DFT results

Formula; Symmetry; System; Functional; Remark; Configurational energy relative to the ordered P-6m2 structure containing 33% unlike pairs [meV atom⁻¹]
hexagonal ordered InSe0.5S0.5; P-6m2, hexagonal; P-6m2 atomic arrangement with 0% mixed pairs; PBEsol0; doubtful: it includes the strain energy of another functional's geometry; -0.587
hexagonal ordered AlSe0.5S0.5; P-6m2, hexagonal; P-6m2 atomic arrangement with 0% mixed pairs; PET-MAD-S 1.6+D3(BJ) (machine-learned potential); -; -0.308
hexagonal ScTaInC; P-6m2, hexagonal; P-6m2 atomic arrangement with 0% mixed pairs; SCAN; doubtful: it includes the strain energy of another functional's geometry; 96.40
TaAsCl; P-3m1; -; PET-OMat-S (machine-learned potential); doubtful: it includes the strain energy of another functional's geometry; 12.11
trigonal ordered GaSe0.5S0.5; P3m1, trigonal; P3m1 atomic arrangement with 0% mixed pairs; optB88-vdW; doubtful: it includes the strain energy of another functional's geometry; -0.216